Computed values

Formula; Symmetry; Method; Result
tetragonal FrLiZnSe2; I-4m2; DFT-PBEsol; "harmonic mean of the directional hole effective masses 0.454 mₑ; shear modulus (VRH average) 19.47 GPa; E_Hill 47.84 GPa; elastic stiffness coefficient c11 64.37 GPa; elastic stiffness coefficient c12 11.15 GPa; elastic stiffness coefficient c13 18.16 GPa"
monoclinic AsP5; Cm; r2SCAN+D3(BJ); harmonic mean of the directional hole effective masses 0.390 mₑ